{"compound": "Ca3TeSe2", "space_group": "Immm", "method": "r2SCAN+rVV10", "conduction-band effective mass [m_e]": 0.39}
{"compound": "CaNpO2Br", "space_group": "P21/m, no. 11", "method": "DFT (r2SCAN)", "magnitude of the Np spin magnetic moment with spin-orbit coupling [μ_B]": 3.00}
{"compound": "caledonite Pb5Cu2(CO3)(SO4)3(OH)6", "method": "r2SCAN+U+rVV10", "principal component of the electric field gradient at the copper site [×10²¹ V/m²]": -16.3, "electric field gradient asymmetry η at the copper nucleus": 0.08, "magnitude of the Cu quadrupole coupling constant [MHz]": 86.5, "highest-frequency Cu NQR line [MHz]": 43.3, "principal component of the electric field gradient at the carbon site [×10²¹ V/m²]": 2.85, "electric field gradient asymmetry η at the carbon nucleus": 0.05}
{"compound": "Cd3Te2Se", "space_group": "Cc", "method": "r2SCAN+rVV10 shifted to the HSE06 gap", "theoretical absorption onset energy minus bandgap [eV]": 0.06, "direct optical absorption onset E_onset at 10 μm⁻¹ [eV]": 2.80, "direct optical absorption coefficient α at λ = 589 nm [per μm]": 5.2, "ideal solar cell efficiency η (thickness L = 0.5 μm, direct absorption) [%]": 30.0}